Simulation summary

When an O vacancy near the interface of amorphous Al2O3 on monolayer MoS2 (3.7 Å into the amorphous Al2O3 from interface 1, at a site bonded to 3 Al) is calculated with HSE06+D3(BJ) (remark: one site in one model; one charge is only metastable; includes a wider rearrangement of the stack; the defect moves or rebonds away from this site; not converged with the cell's size; a lower structure may be missing; this method missed its lab check; includes rebonding), the vertical level above valence band of monolayer MoS2 (charge +1 to +2) is 1.01 eV, the relaxation energy after the vertical transition (charge +1 to +2) is 2.80 eV and the mass-weighted displacement ΔQ between the charge states (+2/+1) is 11.1 amu^½ Å.